crystal & symmetry & theory & direction-averaged hole mass m_h (harmonic mean) [m0] \\
\hline
Ge8SnSi & Cm & LAK & 0.093 \\